Formula & Case & Method & Remark & Result \\
\hline
InGaZnO4 in the R3m structure with 11.1% As occupancy of the Zn positions (dopant density 1.4×10²¹ cm⁻³) & crystal with Ga and Zn in separate layers, periodic array of neutral dopants, at the undoped r2SCAN lattice, site symmetry 1, no spin-orbit coupling & TASK on r2SCAN geometries & not checked against measurements; another form is close in energy, and other methods may prefer it & impurity potential seen by electrons 1.51 eV from E_C at a crystal momentum transfer of 0.73 Å⁻¹ (rms matrix element × V_cell) 83 eV Å³ \\
Ce-substituted ZnO (P63mc, Zn-site dopant fraction 2.78%, dopant concentration 1.2×10²¹ cm⁻³) & periodic array of neutral dopants, at the undoped r2SCAN lattice, site symmetry m, no spin-orbit coupling & HSE06 on r2SCAN geometries & not checked against measurements; another form is close in energy, and other methods may prefer it & impurity potential seen by electrons 1.05 eV from E_C at a crystal momentum transfer of 0.60 Å⁻¹ (rms matrix element × V_cell) 63 eV Å³ \\
Br_S-doped wurtzite CdS (P63mc, 2.78% of S sites, 5.5×10²⁰ cm⁻³) & periodic array of neutral dopants, at the undoped r2SCAN+rVV10 lattice, no spin-orbit coupling & TASK on r2SCAN geometries & not checked against measurements & impurity potential seen by electrons 0.85 eV from E_C at a crystal momentum transfer of 0.47 Å⁻¹ (rms matrix element × V_cell) 70 eV Å³ \\
ZnSe:I (F-43m, [I] = 1.4×10²¹ cm⁻³, 6.25% of the Se sublattice) & periodic array of neutral dopants, at the undoped r2SCAN lattice, no spin-orbit coupling & LAK on r2SCAN geometries & not checked against measurements & impurity potential seen by electrons 1.25 eV from E_C at a crystal momentum transfer of 1.11 Å⁻¹ (rms matrix element × V_cell) 28 eV Å³ \\
BP:S (F-43m, N_S = 6.7×10²⁰ cm⁻³, 1.56% of P sites) & periodic array of neutral dopants, at the undoped r2SCAN lattice, no spin-orbit coupling & HSE06 on r2SCAN geometries & not checked against measurements & impurity potential seen by electrons 0.04 eV from E_C at a crystal momentum transfer of 0.69 Å⁻¹ (rms matrix element × V_cell) 5 eV Å³ \\
AlSb:Te (F-43m, N_Te = 2.7×10²⁰ cm⁻³, 1.56% of Sb sites) & periodic array of neutral dopants, at the undoped r2SCAN+rVV10 lattice, no spin-orbit coupling & TASK on r2SCAN geometries & not checked against measurements & impurity potential seen by electrons 0.02 eV from E_C at a crystal momentum transfer of 1.02 Å⁻¹ (rms matrix element × V_cell) 110 eV Å³ \\
InGaZnO4 (R3m) with [Ta_Ga] = 4.9×10²⁰ cm⁻³ (4% of all Ga sites) & crystal with Ga and Zn in separate layers, periodic array of neutral dopants, at the undoped r2SCAN lattice, no spin-orbit coupling & TASK on r2SCAN geometries & not checked against measurements & impurity potential seen by electrons 0.80 eV from E_C at a crystal momentum transfer of 0.50 Å⁻¹ (rms matrix element × V_cell) 35 eV Å³ \\
Ia-3 In2O3 with 4.8×10²⁰ Mo atoms/cm³ occupying 1.56% of the In positions & periodic array of neutral dopants, site beside 6 O, at the undoped r2SCAN lattice, site symmetry -3, no spin-orbit coupling & LAK on r2SCAN geometries & not checked against measurements; another form is close in energy, and other methods may prefer it; dopant states pin the Fermi level, so the carrier count is an estimate & impurity potential seen by electrons 0.99 eV from E_C at a crystal momentum transfer of 0.54 Å⁻¹ (rms matrix element × V_cell) 60 eV Å³ \\